transition-state theory on HSE06-D3(BJ)//r²SCAN+rVV10 predicts that RuO4 adsorbed on a full inhibitor layer of trimethoxy(phenyl)silane (bound by SiPh(OMe)3 + H* → SiC8H11O2* + CH4O; 2.1 per nm²) on amorphous SiO2 film surface with an areal OH density of 4.1/nm² (1.45 nm² surface unit cell, gas-phase pressure of 10 Pa) (remark: not checked against measurements; one patch of a glass that a learned potential made; the slab has a lower form; with estimated vibrations) has a log10 of the equilibrium fractional coverage by the intact molecule, ignoring reactions (250 °C) of -7.0.